trigonal Ca₉SiSb₂N₂ (P-3m1, #164), wavelength: 589 by HSE06 with independent particles -> HSE06 absorption coefficient at 589 nm 28.25 per μm, HSE06 high-frequency dielectric constant in the independent-particle approximation 9.87